First-principles data

r2SCAN+rVV10 predicts that ZrCl4 adsorbed on the clean GaAs(110) surface (0.74 intact molecules per nm²) has a min. d(Zr–Ga), adsorbate Zr to surface Ga of 3.22 Å, a min. d(Zr–As), adsorbate Zr to surface As of 2.98 Å, a min. d(Cl–Ga), adsorbate Cl to surface Ga of 2.45 Å and a largest Zr-Cl bond length change, adsorbed minus free molecule of 0.233 Å.